Simulation summary

ReCr₂O₆(001) surface (No. 136), 9.0 Å thick
functional: r²SCAN
maximum local spin moment: 2.558 Bohr magnetons

W₂IrRh(110) surface (No. 123), 3.9 Å thick
functional: r2SCAN+SOC
calculated electronic band gap: 0.00 eV

Pd₄Au₃Sn(100) surface (No. 139), 8.4 Å thick
functional: HSE12s
work function: 4.95 eV

BaCaSbBr (No. 166), neutral Sbᵢ, 32-atom cell, μ_i = μ_i(pure element)
functional: r²SCAN
ΔE_f: 1.17 eV